{"formula": "MgZn2SeTe2", "sg": "Imm2", "xc": "GGA-PBEsol", "lattice constant a [Å]": 4.251, "lattice constant b [Å]": 4.287, "lattice constant c [Å]": 18.10, "density [g/cm³]": 4.926, "mean distance to the nearest neighbour [Å]": 2.573, "shortest distance between two atoms [Å]": 2.500}
{"formula": "cubic antiperovskite Ca3NSb", "case": "Te_Sb center, site fraction 1/7", "xc": "GGA-PBE", "lattice constant a [Å]": 4.872, "mean distance from the doped site to its 12 nearest neighbours [Å]": 3.490, "change in volume per atom [%]": -0.076}
{"formula": "GeSiO4", "sg": "P-421m", "case": "(100) surface, 6.5 Å film", "xc": "vdW-DF-C09", "calculated band gap [eV]": 2.88}
{"formula": "GaAl5N6", "sg": "P3m1", "case": "C_N center (site 5 of 6), with 5.56% carbon", "xc": "GGA-PBE", "net spin moment of the cell [μB]": 1, "largest spin moment on one atom [μB]": 0.344}